Computed values

| compound | space group | method | result |
|---|---|---|---|
| tetragonal Hf2ZrPt4Sb4 | I-42m | r2SCAN | electron effective mass for density of states calculations 0.84 m₀; effective conduction band density of states (300 K) 1.9e+19 cm⁻³; spacing of the two lowest CBs 0.05 eV; hole effective mass 0.57 m₀; hole DOS effective mass 2.1 m₀; effective valence band density of states (300 K) 7.4e+19 cm⁻³ |
| CaCuGeO4·H2O | P21/c | r2SCAN | electron effective mass for density of states calculations 12 m₀; effective conduction band density of states (300 K) 1.1e+21 cm⁻³; splitting between the lowest CB and the next like-spin CB 0.00 eV; hole effective mass 45 m₀; hole DOS effective mass 15 m₀; effective valence band density of states (300 K) 1.5e+21 cm⁻³ |
| MgHfNi2Bi2 | I-42d | r2SCAN | electron effective mass for density of states calculations 1.9 m₀; effective conduction band density of states (300 K) 6.3e+19 cm⁻³; spacing of the two lowest CBs 0.00 eV; hole effective mass 0.22 m₀; hole DOS effective mass 0.22 m₀; effective valence band density of states (300 K) 2.5e+18 cm⁻³ |
| monoclinic SrAgGe2O6 | C2/c | r2SCAN | electron effective mass for density of states calculations 6.5 m₀; effective conduction band density of states (300 K) 4.1e+20 cm⁻³; splitting between the lowest CB and the next like-spin CB 0.00 eV; hole effective mass 6.6 m₀; hole DOS effective mass 7.2 m₀; effective valence band density of states (300 K) 4.9e+20 cm⁻³ |
| trigonal LaAgP2Se6 | P-31c | r²SCAN+rVV10 | electron effective mass for density of states calculations 3.3 m₀; effective conduction band density of states (300 K) 1.5e+20 cm⁻³; spacing of the two lowest CBs 0.00 eV; hole effective mass 2.6 m₀; hole DOS effective mass 6.6 m₀; effective valence band density of states (300 K) 4.3e+20 cm⁻³ |
| monoclinic Li2NbO2N | C2/c | r2SCAN | electron effective mass for density of states calculations 0.66 m₀; effective conduction band density of states (300 K) 1.4e+19 cm⁻³; spacing of the two lowest CBs 1.32 eV; hole effective mass 0.79 m₀; hole DOS effective mass 2.7 m₀; effective valence band density of states (300 K) 1.1e+20 cm⁻³ |
| monoclinic Tl2LaNpSe4 | P2/m | r²SCAN+rVV10 | electron effective mass for density of states calculations 1.9 m₀; effective conduction band density of states (300 K) 6.5e+19 cm⁻³; splitting between the lowest CB and the next like-spin CB 0.09 eV; hole effective mass 0.91 m₀; hole DOS effective mass 3.6 m₀; effective valence band density of states (300 K) 1.7e+20 cm⁻³ |
| monoclinic Na3Pb2USe6 | C2/m | r²SCAN+rVV10 | electron effective mass for density of states calculations 7.9 m₀; effective conduction band density of states (300 K) 5.6e+20 cm⁻³; splitting between the lowest CB and the next like-spin CB 0.00 eV; hole effective mass 0.85 m₀; hole DOS effective mass 2.6 m₀; effective valence band density of states (300 K) 1.1e+20 cm⁻³ |
| monoclinic NiFeCrO4 | P21 | r²SCAN+U | electron effective mass for density of states calculations 5.4 m₀; effective conduction band density of states (300 K) 3.2e+20 cm⁻³; splitting between the lowest CB and the next like-spin CB 0.00 eV; energy distance to the bottom of the conduction band of opposite spin 0.54 eV; hole effective mass 6.0 m₀; hole DOS effective mass 4.1 m₀ |
| rhombohedral Sr6Rh5O15 | R32 | r2SCAN | electron effective mass for density of states calculations 11 m₀; effective conduction band density of states (300 K) 9.2e+20 cm⁻³; splitting between the lowest CB and the next like-spin CB 0.00 eV; hole effective mass 7.0 m₀; hole DOS effective mass 5.1 m₀; effective valence band density of states (300 K) 2.9e+20 cm⁻³ |
| trigonal Ge3TeSe2 | P3m1 | r²SCAN+rVV10 | electron effective mass for density of states calculations 0.80 m₀; effective conduction band density of states (300 K) 1.8e+19 cm⁻³; spacing of the two lowest CBs 0.41 eV; hole effective mass 0.34 m₀; hole DOS effective mass 1.4 m₀; effective valence band density of states (300 K) 4e+19 cm⁻³ |
| Pb2InI5 | I4/mcm | r²SCAN+rVV10 | electron effective mass for density of states calculations 1.0 m₀; effective conduction band density of states (300 K) 2.5e+19 cm⁻³; spacing of the two lowest CBs 0.44 eV; hole effective mass 0.85 m₀; hole DOS effective mass 1.2 m₀; effective valence band density of states (300 K) 3.3e+19 cm⁻³ |
| marcasite-type FeP2 | Pnnm | r2SCAN | electron effective mass for density of states calculations 2.2 m₀; effective conduction band density of states (300 K) 8.1e+19 cm⁻³; spacing of the two lowest CBs 0.30 eV; hole effective mass 2.2 m₀; hole DOS effective mass 6.0 m₀; effective valence band density of states (300 K) 3.7e+20 cm⁻³ |
| monoclinic Na2Lu3(TeO3)4I3 | P2/c | r2SCAN | electron effective mass for density of states calculations 2.2 m₀; effective conduction band density of states (300 K) 8e+19 cm⁻³; spacing of the two lowest CBs 0.11 eV; hole effective mass 0.80 m₀; hole DOS effective mass 3.4 m₀; effective valence band density of states (300 K) 1.6e+20 cm⁻³ |
| monoclinic Cs3Bi2PuS6 | C2/m | r²SCAN+rVV10 | electron effective mass for density of states calculations 8.7 m₀; effective conduction band density of states (300 K) 6.4e+20 cm⁻³; splitting between the lowest CB and the next like-spin CB 0.00 eV; energy distance to the bottom of the conduction band of opposite spin 0.31 eV; hole DOS effective mass 17 m₀; effective valence band density of states (300 K) 1.8e+21 cm⁻³ |
| orthorhombic MgMnGeO4 | Imma | r²SCAN+U | electron effective mass for density of states calculations 0.35 m₀; effective conduction band density of states (300 K) 5.3e+18 cm⁻³; splitting between the lowest CB and the next like-spin CB 1.64 eV; hole effective mass 3.4 m₀; hole DOS effective mass 4.6 m₀; effective valence band density of states (300 K) 2.5e+20 cm⁻³ |
| NdTaO4 | C2/c | r2SCAN | electron effective mass for density of states calculations 1.4 m₀; effective conduction band density of states (300 K) 4.2e+19 cm⁻³; spacing of the two lowest CBs 0.28 eV; hole effective mass 2.2 m₀; hole DOS effective mass 2.7 m₀; effective valence band density of states (300 K) 1.1e+20 cm⁻³ |
| tetragonal KNa2CoO4 | I-42m | r²SCAN+U | electron effective mass for density of states calculations 13 m₀; effective conduction band density of states (300 K) 1.1e+21 cm⁻³; splitting between the lowest CB and the next like-spin CB 0.00 eV; hole effective mass 13 m₀; hole DOS effective mass 21 m₀; effective valence band density of states (300 K) 2.3e+21 cm⁻³ |
| Ba2PdZrO6 | Fm-3m | r2SCAN | electron effective mass for density of states calculations 3.9 m₀; effective conduction band density of states (300 K) 1.9e+20 cm⁻³; spacing of the two lowest CBs 0.00 eV; hole effective mass 3.6 m₀; hole DOS effective mass 13 m₀; effective valence band density of states (300 K) 1.2e+21 cm⁻³ |
| monoclinic Cs4Ti3S14 | C2/c | r²SCAN+rVV10 | electron effective mass for density of states calculations 4.7 m₀; effective conduction band density of states (300 K) 2.6e+20 cm⁻³; spacing of the two lowest CBs 0.08 eV; hole effective mass 1.3 m₀; hole DOS effective mass 2.9 m₀; effective valence band density of states (300 K) 1.2e+20 cm⁻³ |
| MgMn4Si8O22 | P1 | r²SCAN+U | electron effective mass for density of states calculations 8.0 m₀; effective conduction band density of states (300 K) 5.7e+20 cm⁻³; splitting between the lowest CB and the next like-spin CB 1.88 eV; energy distance to the bottom of the conduction band of opposite spin 0.02 eV; hole effective mass 4.4 m₀; hole DOS effective mass 4.9 m₀ |
| Cs2RbGaO3 | C2/m | r2SCAN | electron effective mass for density of states calculations 0.38 m₀; effective conduction band density of states (300 K) 5.8e+18 cm⁻³; spacing of the two lowest CBs 1.23 eV; hole effective mass 18 m₀; hole DOS effective mass 10 m₀; effective valence band density of states (300 K) 7.9e+20 cm⁻³ |
| orthorhombic Cu2O3 | Fdd2 | r2SCAN | electron effective mass for density of states calculations 3.2 m₀; effective conduction band density of states (300 K) 1.4e+20 cm⁻³; spacing of the two lowest CBs 0.49 eV; hole effective mass 9.1 m₀; hole DOS effective mass 23 m₀; effective valence band density of states (300 K) 2.7e+21 cm⁻³ |
| monoclinic K2TeCl6 | - | r²SCAN+rVV10 | electron effective mass for density of states calculations 1.1 m₀; effective conduction band density of states (300 K) 2.8e+19 cm⁻³; spacing of the two lowest CBs 0.02 eV; hole effective mass 3.0 m₀; hole DOS effective mass 3.9 m₀; effective valence band density of states (300 K) 1.9e+20 cm⁻³ |
| hexagonal BaGa2O4 | P6322 | r2SCAN | electron effective mass for density of states calculations 0.39 m₀; effective conduction band density of states (300 K) 6e+18 cm⁻³; spacing of the two lowest CBs 1.61 eV; hole effective mass 6.5 m₀; hole DOS effective mass 18 m₀; effective valence band density of states (300 K) 2e+21 cm⁻³ |
| C14H12N2O3 | P-1 | r²SCAN+rVV10 | electron effective mass for density of states calculations 5.8 m₀; effective conduction band density of states (300 K) 3.5e+20 cm⁻³; spacing of the two lowest CBs 0.06 eV; hole effective mass 19 m₀; hole DOS effective mass 10 m₀; effective valence band density of states (300 K) 8.2e+20 cm⁻³ |
| rhombohedral V2Fe3Ge2 | R3m | r2SCAN | electron effective mass for density of states calculations 1.3 m₀; effective conduction band density of states (300 K) 3.6e+19 cm⁻³; spacing of the two lowest CBs 0.53 eV; hole effective mass 1.6 m₀; hole DOS effective mass 4.2 m₀; effective valence band density of states (300 K) 2.2e+20 cm⁻³ |
| La2CuTiO6 | P21/c | r2SCAN | electron effective mass for density of states calculations 4.0 m₀; effective conduction band density of states (300 K) 2e+20 cm⁻³; splitting between the lowest CB and the next like-spin CB 0.00 eV; hole effective mass 1.3 m₀; hole DOS effective mass 2.7 m₀; effective valence band density of states (300 K) 1.1e+20 cm⁻³ |
| TlIn2UI6 | R3 | r²SCAN+U | electron effective mass for density of states calculations 1.8 m₀; effective conduction band density of states (300 K) 6.2e+19 cm⁻³; splitting between the lowest CB and the next like-spin CB 0.11 eV; energy distance to the bottom of the conduction band of opposite spin 0.38 eV; hole effective mass 7.0 m₀; hole DOS effective mass 4.6 m₀ |
| tetragonal CaGd4ON4 | I4/m | r2SCAN | electron effective mass for density of states calculations 0.35 m₀; effective conduction band density of states (300 K) 5.1e+18 cm⁻³; splitting between the lowest CB and the next like-spin CB 1.51 eV; energy distance to the bottom of the conduction band of opposite spin 0.58 eV; hole effective mass 0.43 m₀; hole DOS effective mass 0.48 m₀ |
| epsilon-VO(PO4) | Cc | r2SCAN | electron effective mass for density of states calculations 2.9 m₀; effective conduction band density of states (300 K) 1.2e+20 cm⁻³; spacing of the two lowest CBs 0.08 eV; hole effective mass 3.0 m₀; hole DOS effective mass 5.8 m₀; effective valence band density of states (300 K) 3.5e+20 cm⁻³ |
| orthorhombic SrWON2 | Pmc21 | r2SCAN | electron effective mass for density of states calculations 0.73 m₀; effective conduction band density of states (300 K) 1.6e+19 cm⁻³; spacing of the two lowest CBs 0.61 eV; hole effective mass 1.3 m₀; hole DOS effective mass 3.5 m₀; effective valence band density of states (300 K) 1.6e+20 cm⁻³ |